First-principles data

Cu2Co3PdSe8 (space group R3m) / r2SCAN meta-GGA / absorption of a small sphere in water (400 to 700 nm) 18 μm²/μm³ / absorption of a small sphere in water (700 to 1350 nm) 6.6 μm²/μm³
MgRhGa₂ (space group Cmcm) / r2SCAN meta-GGA / absorption of a small sphere in water (400 to 700 nm) 14 μm²/μm³ / absorption of a small sphere in water (700 to 1350 nm) 5.9 μm²/μm³
Cu₅ZnAl₂ (space group I4₁/amd) / r2SCAN meta-GGA / absorption of a small sphere in water (400 to 700 nm) 21 μm²/μm³ / absorption of a small sphere in water (700 to 1350 nm) 1.1 μm²/μm³
Sc₄BiAs₂ (space group Cmcm) / r2SCAN meta-GGA / absorption of a small sphere in water (400 to 700 nm) 12 μm²/μm³ / absorption of a small sphere in water (700 to 1350 nm) 7.0 μm²/μm³
NbWMoCr (space group F4̄3m) / r2SCAN meta-GGA / absorption of a small sphere in water (400 to 700 nm) 9.1 μm²/μm³ / absorption of a small sphere in water (700 to 1350 nm) 4.1 μm²/μm³
Sc₃In₃ZrSe₈ (space group R3̄m) / r²SCAN+rVV10 / absorption of a small sphere in water (400 to 700 nm) 7.2 μm²/μm³ / absorption of a small sphere in water (700 to 1350 nm) 0.89 μm²/μm³
Y₃Mg₃CuSn₂ (space group P6̄2m) / r2SCAN meta-GGA / absorption of a small sphere in water (400 to 700 nm) 17 μm²/μm³ / absorption of a small sphere in water (700 to 1350 nm) 4.7 μm²/μm³
Ta₂RhPt (space group Cmmm) / r2SCAN meta-GGA / absorption of a small sphere in water (400 to 700 nm) 12 μm²/μm³ / absorption of a small sphere in water (700 to 1350 nm) 5.6 μm²/μm³
Zr₂Ni₄InAl (space group P3̄m1) / r2SCAN meta-GGA / absorption of a small sphere in water (400 to 700 nm) 12 μm²/μm³ / absorption of a small sphere in water (700 to 1350 nm) 7.6 μm²/μm³
Nb₅Ru₆In (space group P2/m) / r2SCAN meta-GGA / absorption of a small sphere in water (400 to 700 nm) 7.3 μm²/μm³ / absorption of a small sphere in water (700 to 1350 nm) 3.6 μm²/μm³
ScRh₄In₃ (space group I4/mmm) / r2SCAN meta-GGA / absorption of a small sphere in water (400 to 700 nm) 15 μm²/μm³ / absorption of a small sphere in water (700 to 1350 nm) 6.0 μm²/μm³
Sc₂ZrN₂ (space group R3̄m) / r2SCAN meta-GGA / absorption of a small sphere in water (400 to 700 nm) 30 μm²/μm³ / absorption of a small sphere in water (700 to 1350 nm) 5.3 μm²/μm³
BiSc4N3 (space group P63/mmc) / r2SCAN meta-GGA / absorption of a small sphere in water (400 to 700 nm) 27 μm²/μm³ / absorption of a small sphere in water (700 to 1350 nm) 7.0 μm²/μm³
LaAcCuS₄ (space group P2₁/m) / r2SCAN meta-GGA / absorption of a small sphere in water (400 to 700 nm) 7.3 μm²/μm³ / absorption of a small sphere in water (700 to 1350 nm) 9.8 μm²/μm³
SrRhGe2Si (space group I4mm) / r2SCAN meta-GGA / absorption of a small sphere in water (400 to 700 nm) 19 μm²/μm³ / absorption of a small sphere in water (700 to 1350 nm) 4.1 μm²/μm³
Ni2VGa (space group P4/mmm) / r2SCAN meta-GGA / absorption of a small sphere in water (400 to 700 nm) 13 μm²/μm³ / absorption of a small sphere in water (700 to 1350 nm) 5.0 μm²/μm³